{"formula": "rutile SnO2", "sg": "P4_2/mnm", "case": "aluminum–gallium defect pair (Al_Sn–Ga_Sn), charge -1, spin 1/2, about Cs symmetry, nucleus: Sn with 6 O at 2.04 to 2.11 Å, 3.6 Å from the atom with the most spin", "xc": "r2SCAN on HSE06 geometries", "remark": "the isotropic part lacks core polarization", "Fermi contact term of the ¹¹⁹Sn hyperfine interaction [MHz]": 25.2, "anisotropic part (A∥ − a)/2 of the ¹¹⁹Sn hyperfine interaction [MHz]": -0.47}